DFT-r2SCAN gives PrPdAl (space group #189) an ωp of 3.23 eV, an rms band velocity at the Fermi level of 3.81 ×10⁵ m/s, a ρλ of 19.2 ×10⁻¹⁶ Ω m², a min. plasma freq. of 2.58 eV, a ħω_p (max) of 4.24 eV and a ρλ product along the best axis of 11.4 ×10⁻¹⁶ Ω m².
DFT-r2SCAN gives Y3MgAu2 (space group #123) an ωp of 4.13 eV, an rms band velocity at the Fermi level of 4.83 ×10⁵ m/s, a ρλ of 14.5 ×10⁻¹⁶ Ω m², a min. plasma freq. of 3.94 eV, a ħω_p (max) of 4.23 eV and a ρλ product along the best axis of 14.4 ×10⁻¹⁶ Ω m².
DFT-r2SCAN gives TaVRu (space group #107) an ωp of 4.19 eV, an rms band velocity at the Fermi level of 3.95 ×10⁵ m/s, a ρλ of 12.5 ×10⁻¹⁶ Ω m², a min. plasma freq. of 3.36 eV, a ħω_p (max) of 4.55 eV and a ρλ product along the best axis of 10.6 ×10⁻¹⁶ Ω m².
DFT-r2SCAN gives LaIrGe2 (space group #71) an ωp of 2.85 eV, an rms band velocity at the Fermi level of 3.80 ×10⁵ m/s, a ρλ of 25.7 ×10⁻¹⁶ Ω m², a min. plasma freq. of 1.97 eV, a ħω_p (max) of 4.02 eV and a ρλ product along the best axis of 13.7 ×10⁻¹⁶ Ω m².